Calculated properties

With r²SCAN (on a learned potential's structures, which DFT didn't relax again where its forces were small, with any size correction from that potential's own relaxations), we obtain for Sm2O3 in Ia-3 (ion: H, by: interstitial, directions: 3) a 3D migration barrier of interstitial H of 0.91 eV.